First-principles data

CO2 adsorbed on amorphous SiO2 with 4.1 Si-CH3 per nm², coverage 0.69 per nm², intact / RPBE-D3//r²SCAN+rVV10 (remark: not checked against measurements; one small patch, and a learned potential made the glass; at best metastable, as a reacted form is lower in r2SCAN+rVV10) / electronic adsorption energy ΔE_ads, exothermic negative -0.31 eV
EtCOOH adsorbed on hydroxylated α-Al2O3(0001), with 15.3 bridging OH per nm², coverage 0.73 per nm², intact / RPBE-D3//r²SCAN+rVV10 (remark: not checked against measurements) / electronic adsorption energy ΔE_ads, exothermic negative -0.94 eV
SiH2(NEt2)2 adsorbed on Si(100)-(2×1), with one H on each dimer atom, coverage 0.42 × 10¹⁴ cm⁻², molecular state / ωB97M-V//r²SCAN+rVV10 (remark: not checked against measurements) / electronic adsorption energy ΔE_ads, exothermic negative -0.75 eV
MoO2Cl2 on a fluorinated monoclinic HfO2(001) slab with 7.6 F in bridging sites per nm², coverage 0.95 × 10¹⁴ cm⁻², molecular state / ωB97M-V//r²SCAN+rVV10 (remark: not checked against measurements; partly dissociated, with a bond stretched by over 18%; one of several forms of this termination; the surface is metastable, as it has a lower form) / electronic adsorption energy ΔE_ads, exothermic negative -2.25 eV